Computed values

compound; symmetry; case; functional; cell spin magnetic moment [μ_B]; largest local spin magnetic moment μ_spin [μ_B]; highest atom-resolved orbital moment m_L in absolute value [μ_B]
cubic BaZrO3; Pm-3m; Cr substituting for Zr, 25% Cr; PBEsol+SOC; 2; 1.924; 0.173